* gaseous La(OH)(OEt)2, name: diethoxo(hydroxo)lanthanum: ωB97M-V//ωB97X-D3(BJ) weight of O-centered 2p orbitals in the vertical-ionization hole orbital 72 %, weight of H-centered 1s orbitals in the vertical-ionization hole orbital 14 %, weight of C-centered 2p orbitals in the vertical-ionization hole orbital 8 %, r.m.s. radius of the orbital that loses an electron on vertical ionisation 1.5 Å